{"formula": "Au1 F4 Sc1", "sg": "P4/mmm, #123", "xc": "DFT (PBEsol)", "remark": "doubtful", "harmonic mean of the directional hole effective masses [m0]": 3.842}
{"formula": "Cu1 In1 Mg2 Se4", "sg": "I4̄2m, #121", "xc": "TASK", "remark": "doubtful", "harmonic mean of the directional hole effective masses [m0]": 0.776}
{"formula": "MgLu2SiO6", "sg": "R-3", "xc": "LMBJ", "remark": "doubtful", "harmonic mean of the directional hole effective masses [m0]": 2.886}
{"formula": "Na2ScSbSe4", "sg": "P2/m", "xc": "revTPSS", "harmonic mean of the directional hole effective masses [m0]": 0.350}
{"formula": "Er1 I6 K2 Rb1", "sg": "R3, #146", "xc": "DFT (PBEsol)", "remark": "doubtful: the gap is so narrow that the bands may be inverted", "harmonic mean of the directional hole effective masses [m0]": 1.395}
{"formula": "Ca1 O2 Zn1", "sg": "Pnma, #62", "xc": "r2SCAN meta-GGA", "remark": "doubtful", "harmonic mean of the directional hole effective masses [m0]": 1.337}
{"formula": "ordered LiBS₀.₅TeSe₀.₅", "sg": "C2, #5", "xc": "revTPSS", "harmonic mean of the directional hole effective masses [m0]": 0.346}
{"formula": "Cd1 Ge2 O5", "sg": "C2/c, #15", "xc": "r2SCAN meta-GGA", "remark": "doubtful", "harmonic mean of the directional hole effective masses [m0]": 3.156}
{"formula": "K1 Li1 O1", "sg": "P4/nmm, #129", "xc": "AK13", "remark": "doubtful", "harmonic mean of the directional hole effective masses [m0]": 2.725}
{"formula": "In1 N4 Sc2 Y1", "sg": "P4/mmm, #123", "xc": "r2SCAN meta-GGA", "remark": "doubtful", "harmonic mean of the directional hole effective masses [m0]": 0.559}
{"formula": "As2 Mg1", "sg": "I4₁22, #98", "xc": "DFT (PBEsol)", "harmonic mean of the directional hole effective masses [m0]": 0.243, "isotropic shear modulus μ (Hill approximation) [GPa]": 16.30, "E_VRH [GPa]": 43.21, "elastic stiffness c11 [GPa]": 46.33, "elastic stiffness c12 [GPa]": 37.25}
{"formula": "Hf1 S4 Se2 Sn2", "sg": "P3̄m1, #164", "xc": "optB88-vdW", "harmonic mean of the directional hole effective masses [m0]": 0.456, "isotropic shear modulus μ (Hill approximation) [GPa]": 21.81, "E_VRH [GPa]": 54.30, "elastic stiffness c11 [GPa]": 121.0, "elastic stiffness c12 [GPa]": 28.71}